Calculated properties

| crystal | system | method | remark | log10 of the prefactor of the reaction from the adsorbed state in s⁻¹ (250 °C) | log10 of the rate constant of the reaction from the adsorbed state in s⁻¹ (250 °C) |
|---|---|---|---|---|---|
| bare Ru(0001) surface | reaction [C4H9Si]H* + Ru(EtCp)2 → [C4H9Si]Ru(EtCp)* + EtCpH (Ru(EtCp)2 = bis(ethylcyclopentadienyl)ruthenium) at a full inhibitor layer of butylsilane (bound by SiH3(nBu) → SiC4H10* + H2; 6.3 per nm²), less one molecule per cell,, at a gas pressure of 10 Pa, in a 1.57 nm² simulation cell | transition-state theory on r2SCAN+rVV10 | not checked against measurements; from a constrained structure, not a true saddle; the reference layer relaxed to a lower form; with estimated vibrations | 12.8 | -68.2 |